alpha-GaN, nitrogen on the gallium site (N(Ga)), charge +3, spin 1/2, about Cs symmetry, nucleus: Ga with 4 N at 1.92 to 1.95 Å, 1.92 Å from the atom with the most spin, mean of 2 alike by DD-PBE0 on HSE06 geometries => nuclear quadrupole coupling constant (NQCC) of gallium-69 -10.3 MHz, spin density integrated over the atom's Voronoi cell -0.004 electrons
ZnGaInO₄ (P2/m), hydrogen–fluorine complex (Hᵢ–Fᵢ), Ga and Zn ordered in rows, charge +1, spin 1/2, about C1 symmetry, nucleus: Ga with 4 O at 1.81 to 1.86 Å, 2.6 Å from the atom with the most spin by PBEsol on HSE06 geometries (remark: a lower, rearranged state exists) => nuclear quadrupole coupling constant (NQCC) of gallium-69 16.7 MHz, spin density integrated over the atom's Voronoi cell -0.003 electrons
beta-Ga₂O₃, nitrogen interstitial (Nᵢ), charge +1, spin 1, about Cs symmetry, nucleus: Ga with 4 O at 1.83 to 1.86 Å, 3.08 Å from the atom with the most spin by PBEsol on HSE06 geometries (remark: the sign means little, as η is near 1) => nuclear quadrupole coupling constant (NQCC) of gallium-69 -15.7 MHz